When TaNbN in P-3m1 is calculated with GGA-PBEsol (remark: without LO-TO splitting), the top optical phonon is 579 cm⁻¹. When gadolinium scandate (GdScO3) in #62 is calculated with r²SCAN, the largest spin moment on one atom is 6.917 μB.